Computed values

According to r2SCAN+rVV10, Lu-doped m-ZrO2 (P21/c), 6.25 cat% Lu, with 1.56% compensating O vacancies (clamped to the polar phase's (111) plane at +2% biaxial strain, in its own lowest orientation, one quasi-random Zr30Lu2O63 cell) (remark: not checked against measurements) has a shortest lattice parameter of the pseudocubic cell of 4.990 angstrom, an intermediate-length cell edge in the pseudocubic setting of 5.145 angstrom and a longest pseudocubic lattice parameter of 5.345 angstrom.
At the r2SCAN+rVV10 level, Hf0.5Zr0.5O2 in the antipolar Pbca structure, dual-substituted on the cation sublattice with 12.5% Ga and 12.5% Ta (stress-free, one quasi-random Hf12Zr12Ga4Ta4O64 cell) (remark: not checked against measurements) shows a shortest lattice parameter of the pseudocubic cell of 4.960 angstrom, an intermediate-length cell edge in the pseudocubic setting of 5.027 angstrom and a longest pseudocubic lattice parameter of 5.185 angstrom.